crystal; symmetry; method; DOS near EF (about ±0.2 eV) [states/eV per atom]; mean carrier speed at the Fermi energy [10⁵ m/s]
P₂YZr; P4/mmm; HSE; 0.282; 8.337